Within HLE17, Fe incorporated on the Co sublattice (FeCo) in trigonal AlCo2Si2 (P-3m1) (substitution level 1/18) is found to have a DOS within ~0.4 eV of EF of 0.360 states/eV per atom. Within hybrid DFT (HSE06), the (110) surface plane of tetragonal In4ScY3 (P4/mmm) (film thickness 10.3 Å) is found to have a WF of 3.64 eV.